Simulation summary

Q: What does RPBE give for Sc diffusion in bulk Rh (remark: the same calculation in r2SCAN missed its lab check)?
A: The activation energy for diffusion (including any defect formation energy) is 3.25 eV.